Compound & Symmetry & Case & Theory & Calculated band gap [eV] & experimental value \\
\hline
orthorhombic Cl3F & Cmc21, no. 36 & - & HSE06+D3 & 4.41 & - \\
trigonal In2Al4P5Bi & P3m1, no. 156 & - & GGA-PBEsol & 0.00 & - \\
cubic Na2LiSb & F-43m, no. 216 & - & DD-RSH-CAM & 1.23 & - \\
orthorhombic SiS2 & Pna21, no. 33 & (001) biaxial strain, ε = +0.75% & GGA-PBEsol & 2.95 & - \\
orthorhombic YGaAl3N5 & Imm2, no. 44 & - & TASK & 3.24 & - \\
rhombohedral ordered In0.75Ga0.25Se & R3m, no. 160 & +3% equibiaxial strain in (0001), other strain components zero & HISS & 0.96 & - \\
orthorhombic CdBe4S2Se3 & Imm2, no. 44 & +3% strain along [010], no Poisson relaxation & CAM-B3LYP & 5.95 & - \\
monoclinic As4Se3SBr4 & Cm, no. 8 & - & DFT-LDA & 0.95 & - \\
SrGeF6 & Fm-3m & - & M08-HX & 12.13 & - \\
orthorhombic MoSe2 & Pnnm, no. 58 & - & HSE & 0.00 & MoSe2 (2H, P63/mmc): band gap 1.1 eV (indirect) \\
InGaAl2P2Sb2 & P2 & - & DD-r²SCANH & 1.07 & - \\
rhombohedral Ca2ScNbO6 & R-3, no. 148 & keeping the Sr2ScNbO6 lattice & TPSSh & 4.29 & - \\